HSE06 hybrid DFT run on potassium silver zinc sulfide (KAgZnS2) (Cmme, no. 67) finished: calculated band gap = 2.73 eV